Crystal  Symmetry  Case  Method  Remark  Result
NaNbO3  Amm2  -1% uniaxial strain along [010]  PBE  doubtful  hole conductivity effective mass (directional harmonic mean) 1.614 m_e
Tl2TaNbO6  P4/mmm  -  MACE-MPA-0+D3(BJ) (machine-learned potential)  without LO-TO splitting  highest optical phonon frequency at Γ 692 cm^-1
tetragonal N11Si6Y3  #100  (001) plane strained biaxially by +1%, remaining dimensions unchanged  PBEsol  -  average nearest-neighbor distance ⟨d_NN⟩ 1.819 Å; min. Si–1NN distance 1.688 Å; longest Si bond length in the first coordination shell 1.761 Å
β-K2SO4-type dibarium silicate  -  under an applied pressure of 6 GPa  PBEsol  -  electron band mass 0.65 m_e